First-principles data

Task: estimate the PBEsol result for AlB3Sb2As2 in Cmm2.
Answer: energy of mixing from AlB3Sb4 and AlB3As4 in the P-43m structure 45.84 meV/atom

Q: What does PBEsol+D3 give for rhombohedral AlB₃SbAs₃ in R3m, rhombohedral (remark: doubtful: it includes the strain energy of another functional's geometry)?
A: The energy of mixing from AlB3Sb4 and AlB3As4 in the P-43m structure is 35.20 meV/atom.